First-principles data

formula; system; method; remark; O 1s ΔBE due to the defect (initial state, single atom, r = 1.0 Å from the defect centre) [eV]; O 1s ΔBE due to the defect (initial state, single atom, r = 1.4 Å from the defect centre) [eV]; defect-induced O 1s core-level binding energy shift (initial-state approximation, mean of 2 atoms at 2.7 Å from the defect centre) [eV]; Zn 2p ΔBE due to the defect (initial state, single atom, r = 2.8 Å from the defect centre) [eV]; O 1s ΔBE due to the defect (initial state, single atom, r = 2.8 Å from the defect centre) [eV]; defect-induced O 1s core-level binding energy shift (initial-state approximation, single atom at 3.0 Å from the defect centre, lower-valued of 2 groups there) [eV]
amorphous In3GaZn2O8 with an amorphous HfO2 overlayer; "O vacancy with 2 Al in place of 2 Hf beside it (charge 0; 1.1 Å into the amorphous HfO2 from the interface; nearest its centre are O at 1.0 Å, Al at 1.4 Å and O at 1.4 Å) in a stack"; PBEsol on HSE06 geometries; "atoms' shifts narrowly missed their lab check; one small model of the interface; includes a wider rearrangement of the stack; atoms move off their sites"; -0.74; -0.12; 0.03; -0.61; -0.18; -0.38